DFT results

When the reaction Sb(CH3)3(g) → Sb(CH3)2* + CH3* (dissociative adsorption; Sb(CH3)2 goes to the As atom and CH3 to the Al atom) at two bonded surface atoms (bare Al and bare As) on clean AlAs(110) (1.36 nm² cell) is calculated with transition-state theory on rev-vdW-DF2//r²SCAN+rVV10 (remark: r2SCAN+rVV10 missed its lab check on barriers; a higher saddle may lie on the way), the log10 of the rate of crossing the barrier in s⁻¹ (from the gas at 1 Torr, per free site, 400 °C) is -1.8, the log10 of the rate of crossing the barrier in s⁻¹ (from the gas at 1 Torr, per free site, 550 °C) is -1.2, the log10 of the rate of crossing the barrier in s⁻¹ (from the gas at 1 Torr, per free site, 700 °C) is -0.8, the log10 of the rate constant of crossing the barrier in s⁻¹ (from the adsorbed state, 400 °C) is 2.6, the log10 of the rate constant of crossing the barrier in s⁻¹ (from the adsorbed state, 550 °C) is 4.6 and the log10 of the rate constant of crossing the barrier in s⁻¹ (from the adsorbed state, 700 °C) is 5.9.

When the B_Si-Na_i complex in α-quartz SiO2 in P3_221, no. 154 (charge +1, spin 1/2, about C1 symmetry, nucleus: O with 2 Si at 1.60 to 1.62 Å, 2.5 Å from the atom with the most spin) is calculated with DD-PBE0 on HSE06 geometries (remark: not fully relaxed), the isotropic ¹⁷O hyperfine coupling a is -17.8 MHz, the axial ¹⁷O hyperfine coupling b (A∥ = a + 2b) is -8.07 MHz, the quadrupole coupling eQVzz/h of ¹⁷O is -5.13 MHz and the net spin on the atom (in its Voronoi cell) is 0.040 electrons.

When the •Si≡Si3 defect near the HfO2/Si(001) interface (0.6 Å into the Si from interface 1, the upper (001) face of Si against HfO2, total charge 0, reaction: Si-H + H2O → Si-OH + H2) is calculated with RPBE + transition-state theory with a kT/h prefactor (remark: one path at one site in one model; not checked against measurements), the log10 of the zero-point-corrected forward rate per second (at 125 °C) is -5.4, the log10 of the zero-point-corrected forward rate per second (at 400 °C) is 2.3, the log10 of the zero-point-corrected reverse rate per second (at 125 °C) is -6.1 and the log10 of the zero-point-corrected reverse rate per second (at 400 °C) is 1.9.

When an O atom (bonded to 3 In and 1 Zn; 3.10 Å from the defect) at an O vacancy with one H 3.7 Å away (charge -1; as H on metal; the missing O was bonded to 1 In, 1 Ga and 2 Zn; the metals nearest to the vacant site are Zn at 1.6 Å, In at 2.0 Å, In at 2.2 Å, Zn at 2.3 Å and Ga at 3.0 Å) in non-crystalline In–Ga–Zn oxide with [In]:[Ga]:[Zn] = 4:2:3 is calculated with LAK on r²SCAN geometries (remark: such values missed their lab check; a learned potential made the glass; it may ionize in a larger cell; metals trap two of the electrons, and in HSE06 such forms are almost never as stable as charge +1), the quadrupole coupling C_Q of ¹⁷O is 2.59 MHz.

When the polar Pca2₁ phase of Hf0.5Zr0.5O2 with 3.12 cat.% Sr and compensating vacancies on 1.56% of O sites (+2% biaxially strained (001) film, disorder represented by a single Zr16Hf15SrO63 SQS, concerted polarization flip, polar and spacer layers exchanging roles) is calculated with DFT (r2SCAN) (remark: the same calculation in r2SCAN+rVV10 missed its lab check; real films switch at far lower fields), the intrinsic coercive field from the path's steepest slope (forward) is 17.2 MV/cm and the intrinsic coercive field from the path's steepest slope (backward) is 12.4 MV/cm.

We ran LAK ΔSCF on r²SCAN geometries on an In atom (neighbours O at 2.03, 2.07, 2.15, 2.22 and 2.27 Å; nearest metal Ga at 3.01 Å; 2.2 Å from the defect) at an O vacancy (charge +2; the missing O was bonded to 1 In, 1 Ga and 1 Zn; nearest metals Zn at 1.9 Å, In at 2.2 Å, Zn at 2.5 Å, Ga at 3.1 Å and Zn at 3.4 Å) in amorphous InGaZnO4 (cooled at 270 K/ps) (remark: not checked against measurements; a learned potential made the glass; includes a lasting rearrangement of the glass; without the cell's charged background, about 0.2 eV higher per unit of positive charge) and found that its core-level In 3d binding-energy shift (relative to its element's mean in the defect-free film) is 0.13 eV.

When a shorted capacitor of wurtzite Al0.67Sc0.33N (0001) on Pt(111) and under Hf-ended HfN(111) (8 cation planes thick, ordered alloy with zigzag chains of the rarer cation, fcc Pt and rock-salt HfN strained to fit the film, abrupt single-domain model, polarized away from the top interface, at the interface that the polarization points toward) is calculated with r²SCAN+rVV10 (remark: not checked against measurements), the areal density of contacts from the film's Al to the electrode's Pt is 7.2 per nm², the shortest length of contacts from the film's Al to the electrode's Pt is 2.51 Å, the mean length of contacts from the film's Al to the electrode's Pt is 2.53 Å, the areal density of contacts from the film's Sc to the electrode's Pt is 14.5 per nm², the shortest length of contacts from the film's Sc to the electrode's Pt is 2.70 Å and the mean length of contacts from the film's Sc to the electrode's Pt is 3.11 Å.

When the point defect Al_B in h-BN in P6_3/mmc, no. 194 (spin-polarized, total moment 1 μB at charge state -1 and 0 μB at charge state -2) is calculated with HSE06 + one-dimensional multiphonon theory (remark: one charge is never the lowest (negative U); the repulsion is overstated; such values missed their lab check badly, and real capture can be far faster), the direct multiphonon capture cross-section at 300 K (electron capture at charge -1) is 2.6e-20 cm², the direct multiphonon capture cross-section at 150 K (electron capture at charge -1) is 4.1e-22 cm², the direct multiphonon capture cross-section at 450 K (electron capture at charge -1) is 2e-19 cm², the direct multiphonon capture coefficient at 300 K (electron capture at charge -1) is 2.8e-13 cm³/s and the activation energy of the capture cross-section near 300 K (electron capture at charge -1) is 0.14 eV.